DFT results

formula	symmetry	case	method	remark	result
CoGePtSi	Pm	-	GGA-PBEsol	-	ρ 10.74 g/cm³; nearest-neighbor distance averaged over all atoms 2.328 Å; a-axis length 5.324 Å; lattice constant b 3.430 Å; c-axis length 6.010 Å; β angle of the conventional unit cell 90.36 degrees
WSe3	P4/ncc	-3% biaxial strain in the (001) plane	PBE+D3(BJ)	doubtful: the gap is so narrow that the bands may be inverted	harmonic mean of the directional hole effective masses 1.070 m₀